{"compound": "vacancy on the P site near the interface of Al2O3 and In-terminated InP (001)", "system": "4.9 Å into the InP from interface 2, the lower cation-terminated (001) face of InP against Al2O3, at a site bonded to 4 In", "method": "DFT-r2SCAN", "remark": "one site in one model; shallow levels aren't counted", "charge state with minimum formation energy at the InP VBM [e]": 3, "equilibrium charge state with E_F at the conduction band edge of InP [e]": -1}